At the r²SCAN+rVV10 level, tetragonal PbSe2 (lead diselenide) (space group I4/mcm, no. 140) shows a volume of 26.8 Å³/atom.
According to r²SCAN+rVV10, hexagonal CoTe (cobalt monotelluride) (space group P6_3/mmc, no. 194) has a volume of 18.3 Å³/atom.